Computed values

Task: estimate the HISS result for N_Si near the Si3N4/Si(001) interface (2.1 angstroms inside the silicon from interface 1) (remark: one site in one model; shallow levels aren't counted; includes a wider rearrangement of the stack).
Answer: q(EF = E_VBM), Si 1 e and equilibrium charge state at EF = EC in Si -2 e

Q: What does r2SCAN meta-GGA give for N on Si's site near the interface of SiO2 on Si(001) (model 2) (0.8 Å into the amorphous SiO2 from interface 1) (remark: one site in one model; shallow levels aren't counted; includes a wider rearrangement of the stack; its rebonding leaves an atom further out short of a bond; its depth differs with its charge)?
A: The q(EF = E_VBM), Si is 1 e and the equilibrium charge state at EF = EC in Si is -1 e.

Task: estimate the r2SCAN meta-GGA result for Pt_Si near the Si4O5N2/Si(001) interface (3.4 angstroms inside the silicon from interface 1) (remark: one site in one model; shallow levels aren't counted).
Answer: q(EF = E_VBM), Si 0.00 e and equilibrium charge state at EF = EC in Si -1 e